beta-Li3TaO4 (C2/c, #15), Nb-on-Ta substitution, 1 of 4 replaced; DFT-HSE06 (remark: doubtful: it includes the strain energy of another functional's geometry); substitution energy E_sub 0.49 eV
CdHgC4N4S4 (P1), neutral C interstitial, 28-atom cell; DFT-r2SCAN; displacement d_max of the most displaced host atom 1.002 Å
AgGa3Al (P63mc, #186); rev-vdW-DF2 (remark: doubtful); DOS near EF (about ±0.4 eV) 0.341 states/eV per atom
Fr5Br2I3 (C2/m); PET-MAD-S 1.6+D3(BJ) (machine-learned potential) (remark: doubtful: it relaxed to a cell whose proportions differ from the given one's by over 8%); volume 55.0 A^3/atom
LaVO4 (100) (P4/nbm, #125), 8.6 Å thick layer; DFT (LDA); valence band maximum below the vacuum level 7.20 eV
Mg3CdZn4O8 (P3m1, #156), neutral O vacancy defect (site 6 of 8), pure-element reservoirs, 48-atom supercell; r2SCAN+D3(BJ); energy of formation 5.16 eV
Ag6TeO8 (R-3, #148), neutral interstitial H, pure-element reservoirs, 30-atom supercell; DFT-PBEsol; energy of formation -0.40 eV
Ti3Ru2Sn3 (P-62m), neutral Sn-on-Ru antisite, 24-atom cell; DFT-PBEsol; DOS near EF (about ±0.4 eV) 0.664 states/eV per atom
Nb8Ir (001) (Fmmm, #69), 13.7 Å thick layer; r2SCAN+SOC (remark: doubtful: it includes the strain energy of another functional's geometry); E_surf 2.55 J m⁻²
Zr3NO (R-3, #148); MACE-MPA-0 (machine-learned potential) (remark: without LO-TO splitting); highest Γ-point phonon frequency 495 cm-1
Ba3Pt7Cu2 (R-3m), neutral Pt vacancy (7-fold site), 36-atom cell, from the pure elements; DFT-HSE06 (remark: doubtful: it includes the strain energy of another functional's geometry); energy of formation 1.78 eV
MgCd2ZnO4 (C2/m, #12), Cu-on-Cd substitution, 1 of 8 replaced; r2SCAN+D3(BJ)-ATM; substitution energy E_sub 1.59 eV